{"formula": "amorphous InGaZnO4 (cooled at 3 K/ps)", "case": "Zn atom (neighbours O at 1.99, 1.99 and 2.02 Å; H at 1.73 Å; nearest metal Ga at 3.08 Å; 1.73 Å from the defect) at interstitial H (charge -1; as H on metal; nearest metals Zn at 1.7 Å, Ga at 1.8 Å, Ga at 3.0 Å, Zn at 3.3 Å and Ga at 3.3 Å)", "xc": "HSE06 on r2SCAN geometries", "remark": "such values missed their lab check; a learned potential made the glass; usually not the lowest form at this charge; includes a lasting rearrangement of the glass", "⁶⁷Zn quadrupole coupling C_Q (eQV_zz/h) [MHz]": -6.0, "asymmetry parameter of the nuclear quadrupole interaction": 0.66}
{"formula": "c-Si", "case": "N(Si)-Ge(Si) pair, charge state 0, total spin 1/2, approximate point group C3v", "xc": "HSE06 hybrid DFT", "remark": "sensitive to the k-mesh", "summed spin population Σρ(Ge) [electrons]": 0.51, "summed spin population Σρ(N) [electrons]": 0.08, "summed spin population Σρ(Si) [electrons]": 0.41}
{"formula": "the aqueous oxidation of the Si-Si bond of Si(SiH3)(OH)2-SiH3 (a cluster model of silicon) by H2SO5", "case": "3 further explicit waters, etchant at 1 mol/L, its parts already together, one-step oxidation", "xc": "ωB97M-V/SMD//B3LYP-D4", "remark": "this method missed its lab check", "G(reactant complex) − G(separated reactants) at 25 °C [kJ mol⁻¹]": 18.5, "Gibbs energy of the transition state relative to the separated reactants (2 Si-O bonds form, Si-Si breaks, O-O breaks and H transfer, 25 °C) [kJ/mol]": 125.7, "ΔG_PC relative to isolated reactants (T = 25 °C) [kJ mol⁻¹]": -539.8}
{"formula": "gas-phase dissociative electron attachment e⁻ + GeH3(iBu) → GeH2(iBu)⁻ + H", "xc": "ωB97M-V//ωB97X-D3(BJ)", "remark": "not checked against measurements", "0 K thermochemical limit for the reaction [eV]": 2.03}
{"formula": "free-standing HfO2 slab (parent phase: cubic Fm-3m, orientation: (110), cation layers: 3)", "case": "unpassivated, symmetry enforced", "xc": "r2SCAN+rVV10", "remark": "not checked against measurements; keeps its phase only while its symmetry is held", "effective co-ordination number of cation layer 1, counting inwards from each face and averaging the two": 5.9, "effective co-ordination number of cation layer 2, counting inwards from each face and averaging the two": 8.0}
{"formula": "gaseous MnOCl2⁻", "case": "quintet, anion of: dichlorooxomanganese", "xc": "ωB97X-D3(BJ)", "Hirshfeld charge on Mn [e]": 0.28, "Hirshfeld charge on O [e]": -0.43, "Hirshfeld charge per Cl atom [e]": -0.43, "Hirshfeld spin population on the Mn atom": 4.31, "Hirshfeld spin population on the O atom": -0.53, "spin population (Hirshfeld) of each chlorine atom": 0.11}
{"formula": "amorphous WO3 with 4.1 OH per nm² (a model of tungsten's native oxide)", "case": "reaction [C4H12NSi]H* + Ru(EtCp)2 → [C4H12NSi]Ru(EtCp)* + EtCpH (Ru(EtCp)2 = bis(ethylcyclopentadienyl)ruthenium) at a full inhibitor layer of bis(dimethylamino)dimethylsilane (bound by SiMe2(NMe2)2 + 2 H* → SiC4H13N* + C2H7N; 2.0 per nm²), less one molecule per cell,, 1.46 nm² cell, gas at 10 Pa", "xc": "transition-state theory on HSE06-D3(BJ)//r2SCAN+rVV10", "remark": "not checked against measurements; a structure isn't fully relaxed; one patch of a glass that a learned potential made; with estimated vibrations", "base-10 logarithm of the per-site net rate in s⁻¹ at 150 °C, assuming no competing reactions": -32.7, "base-10 logarithm of the per-site net rate in s⁻¹ at 250 °C, assuming no competing reactions": -26.7, "base-10 logarithm of the per-site net rate in s⁻¹ at 350 °C, assuming no competing reactions": -22.6}
{"formula": "reaction Si(SH)3⁺(g) → Si(SH)2(g) + SH⁺(g)", "xc": "ωB97M-V//ωB97X-D3(BJ)", "remark": "not checked against measurements", "D(0 K) [eV]": 5.62}
{"formula": "electron-induced loss of a singly charged fluorine cation from gas-phase TiF(NH2) leaving neutral Ti(NH2) and 2 free electrons", "xc": "ωB97M-V//ωB97X-D3(BJ)", "remark": "not checked against measurements", "0 K thermochemical limit for the reaction [eV]": 23.90}
{"formula": "Lu-substituted m-phase Hf0.5Zr0.5O2 (P21/c) with a Lu cation fraction of 6.25% and a compensating O-vacancy fraction of 1.56%", "case": "σ = 0, single SQS configuration, Hf15Zr15Lu2O63", "xc": "r2SCAN+rVV10", "ECN(O)": 3.4, "mean O bond length [Å]": 2.136}
{"formula": "β-Si3N4", "sg": "P63/m, no. 176", "case": "Fe(Si), q = 0, S = 2, approx. Cs point group", "xc": "PBEsol on HSE06 geometries", "remark": "the ground state is unsure", "summed spin population Σρ(Fe) [electrons]": 2.99, "summed spin population Σρ(N) [electrons]": 0.85, "summed spin population Σρ(Si) [electrons]": 0.15}
{"formula": "aqueous cleavage of the Si-N bond of Si(SiH3)(NH2)2-NHSiH3 (a cluster model of silicon-rich nitride) by HF", "case": "3 additional explicit water molecules, 1 M etchant, associative mechanism", "xc": "ωB97M-V/SMD//B3LYP-D4", "remark": "this method missed its lab check", "electronic complexation energy (reactant complex minus separated reactants) [kJ mol⁻¹]": -51.6, "electronic energy ΔE of the first TS (formation of the silicon-fluorine bond) with the isolated reactants as zero [kJ mol⁻¹]": -58.5, "electronic energy change from the separated reactants to the first intermediate (adduct) [kJ mol⁻¹]": -117.2, "electronic energy of the transition state involving 2 hydrogen transfers (TS2) referenced to the infinitely separated reactants [kJ mol⁻¹]": -63.8, "electronic energy of the addition intermediate Int2 relative to the separated-reactant asymptote [kJ mol⁻¹]": -70.6, "electronic energy of the third transition state (formation of the Si–O bond) with respect to the isolated reactants [kJ mol⁻¹]": -51.1}
{"formula": "surface reaction Al(CH3)3Br* → Al(CH3)3* + Br* on the Al-terminated γ-TiAl(110) surface", "xc": "optB88-vdW//rev-vdW-DF2", "remark": "the same calculation in rev-vdW-DF2 missed its lab check; only an estimate, as no saddle converged", "activation barrier relative to the adsorbed reactant [eV]": 0.37}
{"formula": "w-AlN", "case": "Ta(i), in the q = +5 charge state", "xc": "r2SCAN meta-GGA", "d(Ta–N) for the 3 closest N atoms [Å]": 1.96, "Ta–N stretching force constant for the 3 nearest N neighbors [eV/Å²]": 15.4, "d(Ta–N) for the 4th–6th nearest N atoms [Å]": 2.36, "Ta–N stretching force constant for the 4th to 6th nearest N atoms [eV/Å²]": -1.4}
{"formula": "Sc-for-Al substitution at the CSL interface of Al3Sc(111) and N-terminated TiN(111)", "case": "substituting on the most open Al site, one antisite atom per 0.87 nm², matched at 1:4 surface cells, rotated by 0°, TiN strained by -3.4% and -3.4%", "xc": "r2SCAN meta-GGA", "remark": "not checked against measurements; an idealized interface, with no sites tried inside the TiN", "solute segregation energy, referenced to a substitutional site in bulk Al3Sc (negative values favour segregation) [eV]": 0.02}
{"formula": "thermal ALD of Ni2Si on Ni-terminated δ-Ni2Si(100) (axes b < a < c) from Ni(iPr-dad)2, then SiHCl3, then H2", "case": "doses: 10 Pa for 2 s then 100 Pa for 10 s then 100 Pa for 10 s, with 5 s purges, iPr-dad: 1,4-diisopropyl-1,4-diazabutadiene", "xc": "a mean-field microkinetic model on optB88-vdW//rev-vdW-DF2 (worse than guessing on published processes)", "remark": "this model missed its lab check; growth from the precursor alone may be false; the model has no sink for the precursor's carbon, so any that stays limits growth; some by-products' volatility is assumed; a dose's limit may be the assumed depth at some temperatures", "minimum temperature of the ALD window, scanned from 50 to 400 °C [°C]": 200}
{"formula": "unsupported c-ZrO2(111) film (P-43m, 3 cation layers)", "case": "unpassivated, symmetry enforced", "xc": "r2SCAN+rVV10", "remark": "this method missed its lab check; keeps its phase only while its symmetry is held", "relative change in interlayer spacing from the bulk value for cation layers 1 and 2 (layer 1 at the face with the higher vacuum level) [%]": -1.6, "relative change in interlayer spacing from the bulk value for cation layers 2 and 3 (layer 1 at the face with the higher vacuum level) [%]": -1.5}
{"formula": "paratellurite (TeO2)", "case": "P(Te)", "xc": "DD-RSH-CAM", "remark": "a charge may not be stable; this method missed its lab check on levels", "ZPL position for hole capture by a center of charge -1 [eV]": 2.71, "relaxation energy for hole capture in charge state -1 [eV]": 0.87, "average phonon energy for hole capture in charge state -1 [meV]": 62, "classical barrier ΔE_b for non-radiative hole capture in the -1 charge state [eV]": 0.97, "peak photon energy emitted if hole capture by the -1 charge state is radiative [eV]": 1.84, "free-to-bound emission linewidth at room temperature (hole capture in charge state -1) [eV]": 0.60}
{"formula": "gas-phase ion-pair formation e⁻ + IrCp(C2Me2) → Ir(C2Me2)⁺ + Cp⁻ + e⁻", "case": "C2Me2: 2-butyne", "xc": "PBE0-D3(BJ)//ωB97X-D3(BJ)", "remark": "not checked against measurements; a ground state's spin is unsure", "0 K thermochemical limit for the reaction [eV]": 10.01}
{"formula": "gaseous TiCp(OMe)2⁺", "case": "singlet, cation of: (cyclopentadienyl)dimethoxotitanium", "xc": "ωB97X-D3(BJ)", "zero-point energy E_ZP [eV]": 4.631}
{"formula": "isolated neutral Al–Ba atom pair", "case": "lowest-energy state found, with respect to the isolated atoms", "xc": "scalar-relativistic PBE0", "remark": "not checked against measurements", "two-body interaction energy at 0.6 Å separation [eV]": 789.3, "two-body interaction energy at 0.7 Å separation [eV]": 480.8, "two-body interaction energy at 0.8 Å separation [eV]": 301.6, "two-body interaction energy at 0.9 Å separation [eV]": 199.4, "two-body interaction energy at 1 Å separation [eV]": 138.8, "two-body interaction energy at 1.1 Å separation [eV]": 99.60}
{"formula": "gas-phase reaction Zr(NMe2)4 + H2S → Zr(NMe2)3(SH) + HNMe2", "xc": "PBE0-D3(BJ)", "remark": "not checked against measurements; the reactants first form a complex; the barrier from the reactants' complex may be much higher", "single-step enthalpy of the transition state relative to separated reactants at 298 K [kJ mol⁻¹]": -14.8, "single-step activation entropy from isolated reactants at T = 298 K, p = 1 bar [J/(mol K)]": -157}
{"formula": "a-In–Ga–Zn–O with cation ratio In:Ga:Zn = 2:1:1", "case": "O atom (bonded to 2 In and 1 Ga; 2.73 Å from the defect) at interstitial H (charge -1; as H on metal; nearest metals Ga at 1.6 Å, In at 2.1 Å, Ga at 2.9 Å, Ga at 3.3 Å and Ga at 3.7 Å)", "xc": "LAK on r2SCAN geometries", "remark": "such values missed their lab check; a learned potential made the glass; usually not the lowest form at this charge; includes a lasting rearrangement of the glass", "C_Q (e²qQ/h) of ¹⁷O [MHz]": 4.91}
{"formula": "amorphous gallium zinc oxide (1:5 Ga:Zn) with one O replaced by N", "case": "oxygen position formerly bound to gallium (1.81 Å) and zinc (1.86, 1.92 Å), electron chemical potential at the CBM, atomic references ½N2 and ½O2", "xc": "DD-PBE0", "remark": "a learned potential made the glass; not checked against measurements, and a related check on crystals missed; a single hole may be bound too weakly; one site in one model", "formation energy of the defect in the 0 charge state [eV]": 4.52}